Computed values

- low-density amorphous form of SiO2, one CO2 molecule, at the saddle point for passage through one cell's bottleneck, whose centre lies 2.91 Å from the closest atom of the undistorted glass network, closest approach 2.93 Å between O and O: r2SCAN+rVV10 (remark: the glass is a bond-switching model; one of the path's saddles is unconfirmed, so the barrier may be too low; the top is approximate, as no saddle converged) harmonic wavenumber ν̃ of the highest-frequency guest mode in a rigid glass matrix 2410 1/cm, 2nd highest harmonic normal-mode frequency of the gas species with the glass network fixed 1350 1/cm, 3rd highest harmonic vibrational wavenumber of the guest in the rigid glass 640 1/cm, 4th highest harmonic frequency of the guest (host atoms fixed) 640 1/cm, 5th highest harmonic frequency of the guest (host atoms fixed) 100 1/cm, 6th highest harmonic frequency of the guest (host atoms fixed) 80 1/cm
- hydrogenated amorphous silicon, with 10% H (modelled as H12Si108), one Xe atom, at one cell's bottleneck, in a ring of 11 Si atoms, centred 2.19 Å from the nearest atom of the undisturbed glass, closest contact Xe to Si 2.90 Å, at the transition state: r2SCAN+rVV10 (remark: a learned potential made the glass; bonds of the glass change; a lower path may be missing) harmonic wavenumber ν̃ of the highest-frequency guest mode in a rigid glass matrix 160 1/cm, 2nd highest harmonic normal-mode frequency of the gas species with the glass network fixed 140 1/cm